| Formula | Space group | Theory | Volume per atom [A^3/atom] |
|---|---|---|---|
| hexagonal TbFe6Ge4 | P-6m2, #187 | DFT (PBE) | 14.3 |